DFT results

r2SCAN meta-GGA gives ordered Zn7Ga0.5Al0.5 (space group P4/mmm) an unscreened Drude plasma frequency ħω_p of 10.60 eV, a lowest plasmon energy of 12.56 eV, a LSPR quality factor −ε′/ε″ (λ = 633 nm) of 7.9, a solar absorptance αs (opaque) of 8 %, a T_vis of a 10 nm film of 25 % and a bandwidth of hyperbolic dispersion of 0.00 eV. r²SCAN shifted to the HSE06 gap gives SbO2 (space group Pnna) a refractive index along the a axis at 589 nm of 2.24, a refractive index nb at 589 nm of 2.24 and a refractive index along the c axis at 589 nm of 2.12. When SbO2 (cervantite, Pna21) is measured, the refractive index is 2 (at 589 nm, single value listed).